At the PBEsol level, TaAg in Cmmm shows an energy of formation of 0.32 eV per atom.
At the MACE-MPA-0 (machine-learned potential) level, Mn$_2$FePtCu$_4$ in Pmm2 shows an energy of formation of -0.01 eV per atom.
According to PBE, TaVS$_5$ in I4mm has an energy of formation of -0.47 eV per atom.
At the r²SCAN level, PbSnF$_2$Br$_2$ in P4mm shows an energy of formation of -1.79 eV per atom.
At the PET-OMat-S (machine-learned potential) level, CoNiGeSi in P2$_1$/m shows an energy of formation of -0.38 eV per atom.
At the PBE level, TiBiFe2O6 in R3 (remark: doubtful: it includes the strain energy of another functional's geometry) shows an energy of formation of -1.66 eV per atom.
At the PBEsol level, Mn$_2$PtNi$_5$ in Cmmm shows an energy of formation of -0.14 eV per atom.
According to PBEsol, Li$_4$VH$_4$ in I4/m (remark: not the ground state) has an energy of formation of -0.18 eV per atom.
At the r²SCAN level, HfSn$_3$O$_8$ in P$\bar{4}$m2 (remark: doubtful: it includes the strain energy of another functional's geometry) shows an energy of formation of -2.30 eV per atom.
According to BLYP, HfMo$_2$N$_3$ in P$\bar{3}$m1 (remark: doubtful: it includes the strain energy of another functional's geometry) has an energy of formation of -0.56 eV per atom.
At the PBE level, TiSi in Fm-3m shows an energy of formation of -0.45 eV per atom. Measurements on TiSi (Pnma) find a formation enthalpy of -39.2 kcal/mol (298 K).
At the r²SCAN level, In4Sb3P in P-43m shows an energy of formation of -0.24 eV per atom.
At the PBE level, BaSrTiSnO$_6$ in P4mm (remark: doubtful: it includes the strain energy of another functional's geometry) shows an energy of formation of -2.62 eV per atom.
At the PBEsol level, HfNbO4 in P2_1/c shows an energy of formation of -3.07 eV per atom.
At the PET-OMat-S (machine-learned potential) level, Re$_2$CoSi in F$\bar{4}$3m shows an energy of formation of 0.06 eV per atom.
At the PBE level, TiCoIrAl in Pmmm shows an energy of formation of -0.70 eV per atom.
According to PET-OMat-S (machine-learned potential), MnFe$_2$Pd$_4$Ni$_5$ in Pmmm has an energy of formation of -0.10 eV per atom.
According to LDA, IrCo$_3$Si$_8$ in Cmmm has an energy of formation of -0.59 eV per atom.
At the PET-OMAD-S (machine-learned potential) level, TaWGe$_2$ in R$\bar{3}$m shows an energy of formation of 0.42 eV per atom.
At the PBE+U level, K$_3$Mn$_6$O$_{13}$ in C2/m shows an energy of formation of -1.84 eV per atom.
According to PBEsol, ordered Zr$_{0.5}$Ti$_{0.5}$Si in Pmmn has an energy of formation of -0.64 eV per atom.
At the PBE level, ordered Sn$_{0.75}$Si$_{0.25}$C in P$\bar{4}$3m shows an energy of formation of 0.56 eV per atom.
According to PBE, Mg6Zn2GaN in P4/mmm has an energy of formation of 0.07 eV per atom.
According to MACE-MPA-0 (machine-learned potential), ScTaGa$_2$ in Pmmm has an energy of formation of -0.35 eV per atom.